GLLB-SC run on Si₅Ge₃ in P4̄3m, No. 215, ε_biax = +2.4% in the (111) plane finished: hole mass (harmonic mean over directions) = 0.175 m_e
GGA-PBEsol run on Zr₂Nb₃C₂N₃ in R3m, No. 160, ε_biax = -1% in the (112̄0) plane finished: volume = 11.1 Å³ per atom
GGA-PBE run on Cd₂SeTe in P3m1, No. 156, ε_biax = +2.4% in the (0001) plane (remark: doubtful: the gap is so narrow that the bands may be inverted) finished: hole mass (harmonic mean over directions) = 0.123 m_e
PBE0 run on Sn3STe2 in P-3m1 (remark: doubtful: the step to a band edge, which was taken from another method's bands, may not hold here) finished: calculated band gap = 0.31 eV